Calculated properties

* WZ InAs, +2.4% biaxial strain parallel to (11-20), zero out-of-plane strain: SevenNet-l3i5 (machine-learned potential) energy relative to the unstrained cell 11.58 meV/atom, mean in-plane stress, positive in tension 2.483 GPa
* Ti2NbHfO8 (No. 8), (100)-plane biaxial strain: -0.8%: PBEsol energy relative to the unstrained cell 1.472 meV/atom, mean in-plane stress, positive in tension -2.107 GPa
* Al3PAs2 (No. 44), under uniaxial strain of +1% in the [100] direction: PET-OMat-S (machine-learned potential) energy relative to the unstrained cell 0.807 meV/atom, uniaxial stress, positive in tension 1.103 GPa
* ScGe2SbS5, nanosheet, uniaxial strain of +1% parallel to the shortest primitive vector: PBE energy relative to the unstrained cell 0.000 meV/atom, uniaxial stress, positive in tension 1.186 N/m
* ZrNb3O8 (No. 121), (110)-plane biaxial strain: +1.5%: MACE-MPA-0 (machine-learned potential) (remark: doubtful: the cells may differ in a second way, such as a distortion that only some of them made, so their differences needn't come from the stated change) energy relative to the unstrained cell -6.188 meV/atom, mean in-plane stress, positive in tension -2.118 GPa
* hexagonal CdTe (No. 186), under uniaxial strain of -1% in the [1-100] direction: SevenNet-0 (machine-learned potential) energy relative to the unstrained cell 0.314 meV/atom, uniaxial stress, positive in tension -0.271 GPa
* PdMoGe (No. 189), (10-10)-plane biaxial strain: +3%: PET-OMat-S (machine-learned potential) energy relative to the unstrained cell 19.51 meV/atom, mean in-plane stress, positive in tension 6.403 GPa
* HfTiCrN3 (No. 44), (001)-plane biaxial strain: +1%: PET-OMat-S (machine-learned potential) energy relative to the unstrained cell 2.893 meV/atom, mean in-plane stress, positive in tension 4.252 GPa
* SnGe3Si2N8 (No. 6), (001)-plane biaxial strain: +1%: MACE-MPA-0 (machine-learned potential) energy relative to the unstrained cell 2.132 meV/atom, mean in-plane stress, positive in tension 2.684 GPa
* RuTiO3 (No. 161), +2% [0001] uniaxial strain, lateral dimensions fixed: r2SCAN energy relative to the unstrained cell 4.094 meV/atom, uniaxial stress, positive in tension 6.869 GPa
* Na2SiO3 (Cmc21), +2% biaxial strain in the (010) plane: PBEsol energy relative to the unstrained cell 3.266 meV/atom, mean in-plane stress, positive in tension 2.171 GPa
* NbFeBa2O6 (No. 123), (001)-plane biaxial strain: +1.6%: CHGNet 0.3.0 (machine-learned potential) energy relative to the unstrained cell 5.500 meV/atom, mean in-plane stress, positive in tension 3.869 GPa
* ordered Ge0.125Si0.875C (No. 156), under uniaxial strain of +2% in the [0001] direction: PET-OMAD-S+D3(BJ) (machine-learned potential) energy relative to the unstrained cell 6.527 meV/atom, uniaxial stress, positive in tension 9.927 GPa
* Rb2PtS2 (Immm), -3% biaxial strain in the (001) plane: PBE energy relative to the unstrained cell 15.65 meV/atom, mean in-plane stress, positive in tension -3.082 GPa
* CdZnGa4O8 (C2/m), -1% biaxial strain in the (001) plane: SevenNet-0 (machine-learned potential) energy relative to the unstrained cell 2.105 meV/atom, mean in-plane stress, positive in tension -3.009 GPa
* WC (Fm-3m), -1.5% biaxial strain in the (110) plane: MACE-MPA-0 (machine-learned potential) energy relative to the unstrained cell 6.530 meV/atom, mean in-plane stress, positive in tension -7.080 GPa